Computed values

crystal, space group, system, method, result, lab value
SnO2, P3221, "(0001) surface, 8.3 Å film", DFT-PBEsol, E_vac − E_VBM 7.4 eV, SnO2 (P42/mnm): ionisation energy 7.9 eV (valence band maximum relative to vacuum)
orthorhombic ordered Hf₀.₅Ti₀.₅Ge, Amm2, "(010) surface plane, t_film = 7.6 Å", DFT-PBEsol, density of states within about 0.2 eV of the Fermi energy 0.770 states/eV per atom, -
monoclinic ordered Li₄In₂Al₀.₅Ga₀.₅As, C2/m, -, DFT-PBEsol, density 4.569 g/cm^3; mean distance to the closest neighbouring atom 2.714 Å; lattice constant a 15.34 Å; lattice constant b 4.590 Å; c 7.974 Å; conventional unit cell angle β 99.78 deg, -
Cu₂Sb (dicopper antimonide), -, "(100) thin film, thickness ≈ 8 Å, Mn substituted for the outermost Cu", DFT (LDA), density of states within about 0.2 eV of the Fermi energy 0.882 states/eV per atom; spin polarization P close to the Fermi level -41.44 %; largest single-site spin moment (m_max) 3.535 μ_B, -